an isolated pair of neutral Kr and Pb atoms, lowest electronic state found, relative to the separate atoms | scalar-relativistic r2SCAN (remark: not checked against measurements; lacks spin-orbit coupling, which matters here) | interaction energy at a separation of 1.8 Å: 13.38 eV | interaction energy at a separation of 2 Å: 6.498 eV | interaction energy at a separation of 2.2 Å: 3.059 eV | interaction energy at a separation of 2.4 Å: 1.348 eV | interaction energy at a separation of 2.6 Å: 0.518 eV | interaction energy at a separation of 2.8 Å: 0.135 eV
C–Sn pair (neutral atoms, isolated), lowest electronic state found, relative to the separated-atom limit | scalar-relativistic r2SCAN (remark: not checked against measurements) | interaction energy at a separation of 1.6 Å: -0.276 eV | interaction energy at a separation of 1.8 Å: -2.776 eV
S–Ru pair (neutral atoms, isolated), lowest electronic state found, relative to the separated-atom limit | scalar-relativistic ωB97M-V (remark: not checked against measurements) | interaction energy at a separation of 2 Å: -3.905 eV
S–Pd pair (neutral atoms, isolated), lowest electronic state found, relative to the separated-atom limit | scalar-relativistic PBE0 (remark: not checked against measurements) | interaction energy at a separation of 0.6 Å: 768.4 eV | interaction energy at a separation of 0.7 Å: 466.9 eV | interaction energy at a separation of 0.8 Å: 284.1 eV | interaction energy at a separation of 0.9 Å: 169.2 eV | interaction energy at a separation of 1 Å: 101.4 eV | interaction energy at a separation of 1.1 Å: 61.65 eV
N–K pair (neutral atoms, isolated), lowest electronic state found, relative to the separated-atom limit | scalar-relativistic PBE0 (remark: not checked against measurements) | interaction energy at a separation of 0.1 Å: 9890.5 eV | interaction energy at a separation of 0.125 Å: 6953.2 eV | interaction energy at a separation of 0.15 Å: 5142.1 eV | interaction energy at a separation of 0.2 Å: 3062.3 eV | interaction energy at a separation of 0.25 Å: 1939.7 eV | interaction energy at a separation of 0.3 Å: 1287.3 eV
Ta–Re pair (neutral atoms, isolated), lowest electronic state found, relative to the separated-atom limit | scalar-relativistic LDA (remark: not checked against measurements) | interaction energy at a separation of 1 Å: 258.6 eV
Se–Sb pair (neutral atoms, isolated), lowest electronic state found, relative to the separated-atom limit | scalar-relativistic CCSD(T) (remark: not checked against measurements; less sure, as one determinant describes the pair poorly) | interaction energy at a separation of 0.4 Å: 4952.5 eV
Si–Pd pair (neutral atoms, isolated), lowest electronic state found, relative to the separated-atom limit | scalar-relativistic LDA (remark: not checked against measurements) | interaction energy at a separation of 1.1 Å: 57.06 eV | interaction energy at a separation of 1.2 Å: 33.64 eV | interaction energy at a separation of 1.3 Å: 19.03 eV | interaction energy at a separation of 1.4 Å: 9.791 eV | interaction energy at a separation of 1.5 Å: 3.949 eV | interaction energy at a separation of 1.6 Å: 0.256 eV
C–O pair (neutral atoms, isolated), lowest electronic state found, relative to the separated-atom limit | scalar-relativistic ωB97M-V (remark: not checked against measurements) | interaction energy at a separation of 0.25 Å: 744.7 eV | interaction energy at a separation of 0.3 Å: 508.0 eV | interaction energy at a separation of 0.35 Å: 366.3 eV | interaction energy at a separation of 0.4 Å: 269.2 eV | interaction energy at a separation of 0.45 Å: 194.2 eV | interaction energy at a separation of 0.5 Å: 136.9 eV
Nb–Hg pair (neutral atoms, isolated), lowest electronic state found, relative to the separated-atom limit | scalar-relativistic CCSD(T) (remark: not checked against measurements) | interaction energy at a separation of 2.4 Å: 0.401 eV | interaction energy at a separation of 2.6 Å: -0.126 eV | interaction energy at a separation of 2.8 Å: -0.303 eV
He–Tl pair (neutral atoms, isolated), lowest electronic state found, relative to the separated-atom limit | scalar-relativistic MP2 (remark: not checked against measurements; lacks spin-orbit coupling, which matters here) | interaction energy at a separation of 2 Å: 0.728 eV | interaction energy at a separation of 2.2 Å: 0.355 eV | interaction energy at a separation of 2.4 Å: 0.164 eV | interaction energy at a separation of 2.6 Å: 0.069 eV | interaction energy at a separation of 2.8 Å: 0.023 eV
Zr–Hg pair (neutral atoms, isolated), lowest electronic state found, relative to the separated-atom limit | scalar-relativistic LDA (remark: not checked against measurements) | interaction energy at a separation of 0.8 Å: 700.6 eV | interaction energy at a separation of 0.9 Å: 425.6 eV | interaction energy at a separation of 1 Å: 264.8 eV | interaction energy at a separation of 1.1 Å: 168.5 eV | interaction energy at a separation of 1.2 Å: 109.2 eV | interaction energy at a separation of 1.3 Å: 71.78 eV
F–Hg pair (neutral atoms, isolated), lowest electronic state found, relative to the separated-atom limit | scalar-relativistic PBE0 (remark: not checked against measurements) | interaction energy at a separation of 0.6 Å: 609.8 eV | interaction energy at a separation of 0.7 Å: 353.4 eV | interaction energy at a separation of 0.8 Å: 212.8 eV | interaction energy at a separation of 0.9 Å: 130.9 eV | interaction energy at a separation of 1 Å: 81.23 eV | interaction energy at a separation of 1.1 Å: 50.17 eV
Mg–Ar pair (neutral atoms, isolated), lowest electronic state found, relative to the separated-atom limit | scalar-relativistic CCSD(T) (remark: not checked against measurements) | interaction energy at a separation of 0.125 Å: 10900.7 eV | interaction energy at a separation of 0.15 Å: 7988.7 eV | interaction energy at a separation of 0.2 Å: 4642.6 eV | interaction energy at a separation of 0.25 Å: 2918.6 eV | interaction energy at a separation of 0.3 Å: 1967.1 eV | interaction energy at a separation of 0.35 Å: 1408.4 eV
Ca–Te pair (neutral atoms, isolated), lowest electronic state found, relative to the separated-atom limit | scalar-relativistic ωB97M-V (remark: not checked against measurements) | interaction energy at a separation of 2 Å: 2.451 eV | interaction energy at a separation of 2.2 Å: -0.617 eV | interaction energy at a separation of 2.4 Å: -1.992 eV
Rb–Ba pair (neutral atoms, isolated), lowest electronic state found, relative to the separated-atom limit | scalar-relativistic r2SCAN (remark: not checked against measurements) | interaction energy at a separation of 0.8 Å: 613.4 eV | interaction energy at a separation of 0.9 Å: 396.3 eV | interaction energy at a separation of 1 Å: 268.9 eV | interaction energy at a separation of 1.1 Å: 188.0 eV | interaction energy at a separation of 1.2 Å: 133.6 eV | interaction energy at a separation of 1.3 Å: 95.34 eV
O–Hf pair (neutral atoms, isolated), lowest electronic state found, relative to the separated-atom limit | scalar-relativistic Hartree-Fock (remark: not checked against measurements) | interaction energy at a separation of 0.5 Å: 845.5 eV | interaction energy at a separation of 0.6 Å: 462.5 eV | interaction energy at a separation of 0.7 Å: 257.3 eV
Sb–Au pair (neutral atoms, isolated), lowest electronic state found, relative to the separated-atom limit | scalar-relativistic r2SCAN (remark: not checked against measurements) | interaction energy at a separation of 0.4 Å: 8693.2 eV | interaction energy at a separation of 0.45 Å: 6063.1 eV | interaction energy at a separation of 0.5 Å: 4380.0 eV | interaction energy at a separation of 0.6 Å: 2453.9 eV | interaction energy at a separation of 0.7 Å: 1418.2 eV | interaction energy at a separation of 0.8 Å: 842.8 eV
an isolated pair of neutral Cr and Rh atoms, lowest electronic state found, relative to the separate atoms | scalar-relativistic r2SCAN (remark: not checked against measurements) | interaction energy at a separation of 1.2 Å: 36.09 eV | interaction energy at a separation of 1.3 Å: 20.18 eV | interaction energy at a separation of 1.4 Å: 10.75 eV | interaction energy at a separation of 1.5 Å: 5.288 eV | interaction energy at a separation of 1.6 Å: 1.997 eV | interaction energy at a separation of 1.8 Å: -0.954 eV
an isolated pair of neutral P and La atoms, lowest electronic state found, relative to the separate atoms | scalar-relativistic ωB97M-V (remark: not checked against measurements) | interaction energy at a separation of 2 Å: -2.401 eV | interaction energy at a separation of 2.2 Å: -3.764 eV
K–Cr pair (neutral atoms, isolated), lowest electronic state found, relative to the separated-atom limit | scalar-relativistic ωB97M-V (remark: not checked against measurements) | interaction energy at a separation of 1.1 Å: 50.96 eV | interaction energy at a separation of 1.2 Å: 34.54 eV | interaction energy at a separation of 1.3 Å: 23.59 eV | interaction energy at a separation of 1.4 Å: 16.22 eV | interaction energy at a separation of 1.5 Å: 11.10 eV | interaction energy at a separation of 1.6 Å: 7.590 eV
F–Kr pair (neutral atoms, isolated), lowest electronic state found, relative to the separated-atom limit | scalar-relativistic r2SCAN (remark: not checked against measurements) | interaction energy at a separation of 1.6 Å: 3.141 eV | interaction energy at a separation of 1.8 Å: 1.003 eV | interaction energy at a separation of 2 Å: 0.128 eV | interaction energy at a separation of 2.2 Å: -0.170 eV | interaction energy at a separation of 2.4 Å: -0.227 eV
B–Tl pair (neutral atoms, isolated), lowest electronic state found, relative to the separated-atom limit | scalar-relativistic Hartree-Fock (remark: not checked against measurements) | interaction energy at a separation of 0.2 Å: 6431.9 eV | interaction energy at a separation of 0.25 Å: 3991.0 eV | interaction energy at a separation of 0.3 Å: 2633.6 eV | interaction energy at a separation of 0.35 Å: 1792.6 eV | interaction energy at a separation of 0.4 Å: 1257.3 eV | interaction energy at a separation of 0.45 Å: 909.9 eV
O–Y pair (neutral atoms, isolated), lowest electronic state found, relative to the separated-atom limit | scalar-relativistic r2SCAN (remark: not checked against measurements) | interaction energy at a separation of 1 Å: 38.48 eV | interaction energy at a separation of 1.1 Å: 19.94 eV | interaction energy at a separation of 1.2 Å: 8.801 eV | interaction energy at a separation of 1.3 Å: 1.878 eV | interaction energy at a separation of 1.4 Å: -2.478 eV | interaction energy at a separation of 1.5 Å: -5.148 eV